DFT results

GGA-PBE gives the (100) face of monoclinic Ni2GeSi in P21, No. 4 (film 9.2 angstroms in thickness) a DOS near E_F (about ±0.2 eV) of 0.375 states/eV per atom.